First-principles data

We ran EAM (force field) on CoPt3Al4 in R3 (at a pressure of 1.5 GPa) and found that its volume is 14.7 Å³/atom.

When PtNi2Si2 in P4/mbm is calculated with r²SCAN, the density of states within about 0.2 eV of the Fermi level is 0.148 states/eV per atom.

When Ba2Ag2Bi2Se5S in Pm is calculated with HSE, the mean distance from Se to its 5 nearest neighbours is 3.016 Å and the mean distance from S to its 5 nearest neighbours is 3.013 Å.

When TiVN in P4/nmm is calculated with HSE, the lowest optical phonon at the zone centre (negative if imaginary) is 201.1 cm⁻¹.

When AgNCO in P21/m (+2% isotropic strain within the (001) plane) is calculated with PET-MAD-S 1.6+D3(BJ) (machine-learned potential), the lowest optical phonon at the zone centre (negative if imaginary) is 40.79 cm⁻¹.

We ran PET-OMat-S+D3(BJ) (machine-learned potential) on CuSiO3 in Pmma (-3% uniaxial strain along [010]) (remark: not the ground state) and found that its lowest optical phonon at the zone centre (negative if imaginary) is 72.88 cm⁻¹.

We ran LAK on rutile-type IrO2 (under uniaxial strain of +3% in the [001] direction) and found that its density of states within about 0.2 eV of the Fermi level is 0.523 states/eV per atom, its energy relative to the unstrained cell is 14.91 meV/atom and its uniaxial stress, positive in tension is 14.93 GPa.

When ScNi4Ga in Cmmm is calculated with GGA-PBEsol (remark: without LO-TO splitting), the highest zone-center phonon frequency is 370 cm-1.